Calculated properties

S in a subsurface interstitial site of stepped Ru(10-15), 1.0 sulfur atoms per nm², in the most stable of the sites lying 2.15 to 4.3 Å under the surface; rev-vdW-DF2 (remark: a host atom moved far off its site; metastable, as a structure with a displaced host atom lies over 1 eV lower); largest displacement of a host atom: 1.35 Å; strain energy of the host lattice: 5.01 eV
F in-diffusion saddle point at the (111)-oriented Mo surface, F areal density 1.9 nm⁻², path endpoints: lowest-energy sites on the surface and up to 2.15 Å below it; rev-vdW-DF2; largest displacement of a host atom: 2.33 Å; strain energy of the host lattice: 3.93 eV
subsurface interstitial H under the Mo/Si-terminated tetragonal MoSi2(110) surface, the most weakly bound atom of an adsorbed layer of 9.3 H atoms/nm² (5 per cell), with the others left on the surface, most stable site up to 2.15 Å deep; rev-vdW-DF2; largest displacement of a host atom (in the cell, from all its H atoms together): 0.54 Å; strain energy of the host lattice (in the cell, from all its H atoms together): 0.68 eV
O adsorbed on Al-terminated RuAl(100), adsorbate density 5.6 O nm⁻² (4/cell), lowest-energy position of the weakest-bound atom, remaining adsorbates on the surface; rev-vdW-DF2; largest displacement of a host atom (in the cell, from all its O atoms together): 0.17 Å; strain energy of the host lattice (in the cell, from all its O atoms together): 1.00 eV
interstitial O atom beneath the Pt(111) surface, O coverage 10.6 atoms/nm² (5 per cell), most weakly bound atom at its most stable subsurface site within 2.15 Å of the surface, the rest staying adsorbed; rev-vdW-DF2 (remark: the layer reconstructs the surface, and other reconstructions may be lower); largest displacement of a host atom (in the cell, from all its O atoms together): 1.66 Å; strain energy of the host lattice (in the cell, from all its O atoms together): 5.11 eV
N incorporated interstitially just under the mixed Co–Si termination of CoSi(100), most favorable subsurface site in the 2.15–4.3 Å depth range for the most weakly adsorbed atom at a coverage of 5.1 N atoms per nm² (4 per supercell), the rest left on the surface; rev-vdW-DF2; largest displacement of a host atom (in the cell, from all its N atoms together): 0.49 Å; strain energy of the host lattice (in the cell, from all its N atoms together): 2.37 eV